Computed values

Formula & Symmetry & Method & Remark & net magnetization [μB per atom] \\
\hline
orthorhombic nickel gold boride NiAuB & Cmcm, No. 63 & r2SCAN & - & 0.00 \\
orthorhombic strontium copper scandium telluride SrCuScTe$_3$ & Cmcm, No. 63 & r²SCAN+rVV10 & - & 0.00 \\
triclinic barium cobalt ruthenium oxide BaCo$_2$RuO$_5$ & P1, No. 1 & r²SCAN+U & - & 0.06 \\
rhombohedral Sr-Co-Rh compound Sr$_2$CoRh & R3m, No. 160 & r2SCAN & - & 0.00 \\
monoclinic manganese zirconium nitride MnZr$_3$N$_5$ & P2/m, No. 10 & r2SCAN & - & 0.00 \\
orthorhombic cobalt germanide Co$_7$Ge & Cmcm, No. 63 & r2SCAN & - & 1.59 \\
tetragonal Na-Mg-Pb compound Na$_2$Mg$_3$Pb$_2$ & P$\bar{4}$2c, No. 112 & r2SCAN & - & 0.00 \\
orthorhombic barium hafnium rhenium nitride Ba$_2$HfReN$_5$ & Pnma, No. 62 & r2SCAN & - & 0.00 \\
LaMnHfO5 & Pc & r²SCAN+U & - & 0.00 \\
monoclinic gallium selenide Ga$_6$Se & P2$_1$/c, No. 14 & r2SCAN & - & 0.00 \\
tetragonal beryllium gallium telluride BeGa$_2$Te$_2$ & I4$_1$/amd, No. 141 & r2SCAN & - & 0.00 \\
orthorhombic copper iridium oxide CuIr$_2$O$_5$ & Pmma, No. 51 & r2SCAN & - & 0.02 \\
Y2FeS5 & P-1 & HSE06+D3 & - & 0.00 \\
trigonal copper scandium aluminum oxide Cu$_2$ScAlO$_4$ & P312, No. 149 & r2SCAN & - & 0.00 \\
monoclinic AgMo$_2$AsS$_3$ & Pm, No. 6 & r²SCAN+rVV10 & - & 0.00 \\
trigonal CdOI$_2$ & P3, No. 143 & r²SCAN+rVV10 & - & 0.00 \\
FeNi4SbTe2 & Pc & r2SCAN & - & 0.00 \\
monoclinic gold iridium oxide Au$_2$IrO$_3$ & P2, No. 3 & r2SCAN & the magnetic order is undecided & 0.00 \\
rhombohedral iridium tungsten telluride Ir$_2$WTe$_6$ & R3m, No. 160 & r²SCAN+rVV10 & - & 0.00 \\
cubic hafnium molybdenum nitride Hf$_3$MoN$_6$ & Ia$\bar{3}$, No. 206 & r²SCANh & - & 0.00 \\
ZnSnWSe5 & C2 & r²SCAN+rVV10 & - & 0.00 \\
triclinic Cu-Ag-Bi compound CuAgBi & P$\bar{1}$, No. 2 & r²SCAN+rVV10 & - & 0.00 \\
hexagonal rubidium iron oxide RbFeO$_2$ & P$\bar{6}$2c, No. 190 & r2SCAN & - & 0.00 \\
triclinic bismuth copper cobalt oxide Bi$_2$CuCoO$_6$ & P$\bar{1}$, No. 2 & r²SCAN+U+rVV10 & the magnetic order is undecided & 0.00 \\